DFT results

DFT (LDA) run on VW (Pm-3m) finished: electronic density of states near the Fermi level (within about 0.4 eV) = 0.895 states/eV per atom
DFT-PBEsol run on Hf₂WTiC₄ (11-20) (R3m), 7.9-Å-thick slab finished: specific surface energy = 3.48 J m-2
DFT-HSE06 run on CaPtAl, (100) film, about 7 Å thick finished: theoretical band-gap energy = 0.00 eV
DFT-PBEsol run on D022 TaAl₃, Pb(Ta) defect, substituted fraction x = 1/9 finished: electronic density of states near the Fermi level (within about 0.4 eV) = 0.302 states/eV per atom
DFT-HSE06 run on Sc7Ga3N2 (Cmmm), neutral Ga-on-N antisite, 24-atom cell finished: electronic density of states near the Fermi level (within about 0.4 eV) = 0.461 states/eV per atom
HSEsol+SOC run on MgRuGa (110) (I4mm), 11.2-Å-thick slab finished: E_vac − EF = 4.30 eV
vdW-DF3-opt2 run on ScCoBN (P4/nmm), (100) surface, 8.2 Å film finished: electronic density of states near the Fermi level (within about 0.2 eV) = 0.462 states/eV per atom
r²SCAN+SOC run on MgLa₂Ga₂ (P4/mbm), Zn(Ga) defect, substituted fraction x = 1/12 finished: electronic density of states near the Fermi level (within about 0.4 eV) = 1.004 states/eV per atom
vdW-DF run on HgZn₃SeTe₃ (Amm2), Al(Zn) defect (next to 1 Se and 3 Te), substituted fraction x = 1/12 (remark: doubtful: it includes the strain energy of another functional's geometry) finished: ΔE_sub = 0.11 eV
MACE-MPA-0 (machine-learned potential) run on HfNi2Te3 (C2/m) finished: formation energy per atom = -0.51 eV per atom
MACE-MPA-0 (machine-learned potential) run on Sr₃PtPd₈ (C2/m), Srᵢ× defect, 36-atom supercell, elemental reference states finished: defect formation energy = 2.01 eV
DFT-r2SCAN run on rocksalt InSb finished: length of lattice vector a = 6.089 Å, ρ_calc = 6.962 g/cm³, mean nearest-neighbour (NN) spacing = 3.044 Å, mean In–neighbor distance (6 nearest neighbors) = 3.044 Å [measured: InSb (zincblende, F-43m): density = 5780 kg/m³ (298 K)]
DFT-HSE06 run on EuCrO₃, (001)-oriented slab, approx. thickness 8 Å, Se instead of the outermost O finished: electronic density of states near the Fermi level (within about 0.2 eV) = 0.265 states/eV per atom, spin polarization near EF = 100 %, highest spin magnetic moment among all atomic sites = 6.277 μ_B
DFT-HSE06 run on CaRh₆As₄ (P-6m2), Ge(As) defect (9-fold site), substituted fraction x = 1/12 finished: electronic density of states near the Fermi level (within about 0.4 eV) = 0.343 states/eV per atom
vdW-DF3-opt1 run on Ca₄Pd₂Au (0001) (R-3m), 8.1-Å-thick slab finished: E_vac − EF = 2.75 eV
WC run on Hf₂Co₄Ga₃ (110) (C2/m), 11.1-Å-thick slab finished: electronic density of states near the Fermi level (within about 0.2 eV) = 0.768 states/eV per atom, spin polarization near EF = -16.23 %, highest spin magnetic moment among all atomic sites = 0.641 μ_B
PET-MAD-S 1.6 (machine-learned potential) run on Ra4Mg4SbP3H4 (P3m1) finished: average volume per atom = 24.6 Å^3/atom
DFT-PBEsol run on Ag₂ZnGeS₄ (Pmn2₁) finished: formation energy per atom = -0.39 eV per atom [measured: Ag2ZnGeS4 (phase not stated): formation enthalpy = -449.2 kJ/mol (298 K)]
DFT (LDA) run on InBiO₂ (R-3m) finished: electronic density of states near the Fermi level (within about 0.2 eV) = 0.153 states/eV per atom, ⟨vF⟩ = 12.13 10⁵ m/s
r²SCAN+rVV10 run on A15 V3Pt (Pm-3n), Pb substituting for Pt, 1 in 8 finished: electronic density of states near the Fermi level (within about 0.4 eV) = 1.084 states/eV per atom
HISS run on MgC2 (P42/mnm), (100) surface, 7.8 Å film finished: theoretical band-gap energy = 4.28 eV
PBEsol+D3(BJ)-ATM run on NbO-type MoN finished: electronic density of states near the Fermi level (within about 0.4 eV) = 0.362 states/eV per atom
DFT-r2SCAN run on Y₃NiSn₅ (P31m), V(Sn)× defect (10-fold site), simulation box of 27 atoms (remark: doubtful: the cells may differ in a second way, such as a distortion that only some of them made, so their differences needn't come from the stated change) finished: maximum host-atom displacement Δr_max = 0.416 Å
vdW-DF2 run on HfFe₂B₂ (I4/mmm), Oᵢ× defect, simulation box of 40 atoms finished: electronic density of states near the Fermi level (within about 0.4 eV) = 0.639 states/eV per atom, spin polarization near EF = 4.57 %, net magnetic moment of the simulation cell (spin only) = 2.525 μ_B, highest spin magnetic moment among all atomic sites = 1.529 μ_B